Crystal & Symmetry & Theory & Result \\
\hline
W2NiB2 & Immm & DFT (r2SCAN) & orbital-resolved DOS at E$_{F}$ for W 5d (eV⁻¹ per W atom) 0.46; orbital-resolved DOS at E$_{F}$ for Ni 3d (eV⁻¹ per Ni atom) 0.35; orbital-resolved DOS at E$_{F}$ for B 2p (eV⁻¹ per B atom) 0.065 \\
Sr3Rh3Si2 & Pnma & DFT (r2SCAN) & orbital-resolved DOS at E$_{F}$ for Sr 4d (eV⁻¹ per Sr atom) 0.31; orbital-resolved DOS at E$_{F}$ for Rh 4d (eV⁻¹ per Rh atom) 0.50; orbital-resolved DOS at E$_{F}$ for Si 3p (eV⁻¹ per Si atom) 0.56 \\
SrLa2SnC & P4/mmm & DFT (r2SCAN) & orbital-resolved DOS at E$_{F}$ for Sr 4d (eV⁻¹ per Sr atom) 0.064; orbital-resolved DOS at E$_{F}$ for La 5d (eV⁻¹ per La atom) 0.14; orbital-resolved DOS at E$_{F}$ for La 4f (eV⁻¹ per La atom) 0.045; orbital-resolved DOS at E$_{F}$ for Sn 5s (eV⁻¹ per Sn atom) 0.003; orbital-resolved DOS at E$_{F}$ for Sn 5p (eV⁻¹ per Sn atom) 0.091; orbital-resolved DOS at E$_{F}$ for C 2p (eV⁻¹ per C atom) 0.30 \\
ScMnPdPt & Pmmm & DFT (r2SCAN) & orbital-resolved DOS at E$_{F}$ for Sc 3d (eV⁻¹ per Sc atom) 0.43; orbital-resolved DOS at E$_{F}$ for Mn 3d (eV⁻¹ per Mn atom) 0.33; orbital-resolved DOS at E$_{F}$ for Pd 4d (eV⁻¹ per Pd atom) 0.26; orbital-resolved DOS at E$_{F}$ for Pt 5d (eV⁻¹ per Pt atom) 0.24 \\
ZnCu$_{2}$Zr$_{3}$ & P4/mmm, #123 & DFT (r2SCAN) & orbital-resolved DOS at E$_{F}$ for Zr 4d (eV⁻¹ per Zr atom) 1.02; orbital-resolved DOS at E$_{F}$ for Cu 3d (eV⁻¹ per Cu atom) 0.15; orbital-resolved DOS at E$_{F}$ for Zn 3d (eV⁻¹ per Zn atom) 0.010 \\
La6Ni2Ga & Immm & DFT (r2SCAN) & orbital-resolved DOS at E$_{F}$ for La 5d (eV⁻¹ per La atom) 0.75; orbital-resolved DOS at E$_{F}$ for La 4f (eV⁻¹ per La atom) 0.093; orbital-resolved DOS at E$_{F}$ for Ni 3d (eV⁻¹ per Ni atom) 0.24; orbital-resolved DOS at E$_{F}$ for Ga 4s (eV⁻¹ per Ga atom) 0.039; orbital-resolved DOS at E$_{F}$ for Ga 4p (eV⁻¹ per Ga atom) 0.30 \\
Ag$_{3}$Cu$_{2}$Sr & P6/mmm, #191 & DFT (r2SCAN) & orbital-resolved DOS at E$_{F}$ for Sr 4d (eV⁻¹ per Sr atom) 0.64; orbital-resolved DOS at E$_{F}$ for Cu 3d (eV⁻¹ per Cu atom) 0.073; orbital-resolved DOS at E$_{F}$ for Ag 4d (eV⁻¹ per Ag atom) 0.067 \\
Pt$_{5}$MnMg$_{6}$ & Immm, #71 & DFT (r2SCAN) & orbital-resolved DOS at E$_{F}$ for Mn 3d (eV⁻¹ per Mn atom) 0.33; orbital-resolved DOS at E$_{F}$ for Pt 5d (eV⁻¹ per Pt atom) 0.11 \\
SnPd$_{2}$BaAs & P4/nmm, #129 & DFT (r2SCAN) & orbital-resolved DOS at E$_{F}$ for Ba 5d (eV⁻¹ per Ba atom) 0.45; orbital-resolved DOS at E$_{F}$ for Pd 4d (eV⁻¹ per Pd atom) 0.36; orbital-resolved DOS at E$_{F}$ for Sn 5s (eV⁻¹ per Sn atom) 0.069; orbital-resolved DOS at E$_{F}$ for Sn 5p (eV⁻¹ per Sn atom) 0.40; orbital-resolved DOS at E$_{F}$ for As 4s (eV⁻¹ per As atom) 0.032; orbital-resolved DOS at E$_{F}$ for As 4p (eV⁻¹ per As atom) 0.69 \\
IrTi$_{3}$O & I4/mcm, #140 & DFT (r2SCAN) & orbital-resolved DOS at E$_{F}$ for Ti 3d (eV⁻¹ per Ti atom) 0.73; orbital-resolved DOS at E$_{F}$ for Ir 5d (eV⁻¹ per Ir atom) 0.30; orbital-resolved DOS at E$_{F}$ for O 2p (eV⁻¹ per O atom) 0.038 \\
ZnAu$_{2}$Ag$_{5}$ & Pbam, #55 & DFT (r2SCAN) & orbital-resolved DOS at E$_{F}$ for Ag 4d (eV⁻¹ per Ag atom) 0.043; orbital-resolved DOS at E$_{F}$ for Au 5d (eV⁻¹ per Au atom) 0.079; orbital-resolved DOS at E$_{F}$ for Zn 3d (eV⁻¹ per Zn atom) 0.005 \\
Be$_{17}$W$_{2}$ & R$\bar{3}$m, #166 & DFT (r2SCAN) & orbital-resolved DOS at E$_{F}$ for W 5d (eV⁻¹ per W atom) 1.47 \\
Zn$_{4}$Au$_{2}$Cu$_{3}$ & C2/m, #12 & DFT (r2SCAN) & orbital-resolved DOS at E$_{F}$ for Cu 3d (eV⁻¹ per Cu atom) 0.088; orbital-resolved DOS at E$_{F}$ for Au 5d (eV⁻¹ per Au atom) 0.064; orbital-resolved DOS at E$_{F}$ for Zn 3d (eV⁻¹ per Zn atom) 0.006 \\
GaRh$_{2}$Y$_{2}$ & C2/c, #15 & DFT (r2SCAN) & orbital-resolved DOS at E$_{F}$ for Y 4d (eV⁻¹ per Y atom) 0.45; orbital-resolved DOS at E$_{F}$ for Rh 4d (eV⁻¹ per Rh atom) 0.31; orbital-resolved DOS at E$_{F}$ for Ga 4s (eV⁻¹ per Ga atom) 0.039; orbital-resolved DOS at E$_{F}$ for Ga 4p (eV⁻¹ per Ga atom) 0.45 \\
Co$_{2}$YLaGe$_{4}$ & Amm2, #38 & DFT (r2SCAN) & orbital-resolved DOS at E$_{F}$ for La 5d (eV⁻¹ per La atom) 0.39; orbital-resolved DOS at E$_{F}$ for La 4f (eV⁻¹ per La atom) 0.072; orbital-resolved DOS at E$_{F}$ for Y 4d (eV⁻¹ per Y atom) 0.41; orbital-resolved DOS at E$_{F}$ for Co 3d (eV⁻¹ per Co atom) 0.69; orbital-resolved DOS at E$_{F}$ for Ge 4s (eV⁻¹ per Ge atom) 0.031; orbital-resolved DOS at E$_{F}$ for Ge 4p (eV⁻¹ per Ge atom) 0.20 \\
trigonal F9LiRb3Tl2 & P-3m1, #164 & DFT (r2SCAN) & orbital-resolved DOS at E$_{F}$ for Tl 6s (eV⁻¹ per Tl atom) 0.41; orbital-resolved DOS at E$_{F}$ for Tl 6p (eV⁻¹ per Tl atom) 0.017; orbital-resolved DOS at E$_{F}$ for F 2p (eV⁻¹ per F atom) 0.060 \\